According to DFT-LDA, Ta6SnSb [F4132] (superlattice with 2/2 periodicity) has a ΔEf of -0.11 eV per atom.
At the MACE-MPA-0 (machine-learned potential) level, HfTaNb2C4 [P-6m2] (superlattice with 1/1 periodicity) shows a bulk modulus of 278 GPa.